{"compound": "SrBe2PAs(100) slab", "space_group": "I4mm", "system": "slab thickness = 7.4 Å", "method": "GLLB-SC", "remark": "doubtful: the cells may differ in a second way, such as a distortion that only some of them made, so their differences needn't come from the stated change", "calculated electronic band gap [eV]": 1.82}
{"compound": "NiCu4Al2", "space_group": "Cm", "system": "(010) surface, 3.6 Å film", "method": "HSE", "calculated electronic band gap [eV]": 0.00}
{"compound": "TaWAu", "system": "(100) film, about 8 Å thick, with Cu for the outermost Au", "method": "r²SCAN", "calculated electronic band gap [eV]": 0.00}
{"compound": "KTlSe2", "space_group": "I4/mcm", "method": "r²SCAN", "calculated electronic band gap [eV]": 1.37}
{"compound": "InGeO3(10-10) slab", "space_group": "P-31m", "system": "slab thickness = 13.9 Å", "method": "DFT-LDA", "calculated electronic band gap [eV]": 1.10}
{"compound": "Li2La4AgAuO4Se4", "space_group": "I-42m", "method": "HSE", "calculated electronic band gap [eV]": 2.52}
{"compound": "HfPtNiIn(110) slab", "space_group": "F-43m", "system": "slab thickness = 4.5 Å", "method": "r²SCAN", "calculated electronic band gap [eV]": 0.00}
{"compound": "W2Cu5Pt7Ni2", "space_group": "I-42m", "method": "TASK", "calculated electronic band gap [eV]": 0.00}
{"compound": "Fe4Ni5", "system": "film with its surfaces parallel to the (100) planes, parent-cubic {110} orientation, with a thickness of about 11 Å", "method": "HISS", "calculated electronic band gap [eV]": 0.00}
{"compound": "Zr4NbPd3", "system": "film with its surfaces parallel to the (110) planes, approx. thickness 7 Å, Ag instead of the outermost Pd", "method": "HSE", "calculated electronic band gap [eV]": 0.00}
{"compound": "Sn2PtSe6", "space_group": "C2/m", "system": "2D form, thickness of 2 layers", "method": "HISS+SOC", "calculated electronic band gap [eV]": 1.76}
{"compound": "VZnCd2Ga3", "space_group": "C2/m", "method": "HSE", "calculated electronic band gap [eV]": 0.00}
{"compound": "Ag2AsSe3(010) slab", "space_group": "Imm2", "system": "slab thickness = 12.0 Å", "method": "SG4", "calculated electronic band gap [eV]": 0.00}
{"compound": "V5Cr3", "space_group": "P4/mmm", "system": "(110) surface, 6.1 Å film", "method": "HSE", "calculated electronic band gap [eV]": 0.00}
{"compound": "KLi2LaI6", "space_group": "R3", "method": "HSE", "calculated electronic band gap [eV]": 4.49}
{"compound": "Po2Bi2S", "space_group": "R-3m", "method": "HSEsol", "calculated electronic band gap [eV]": 0.17}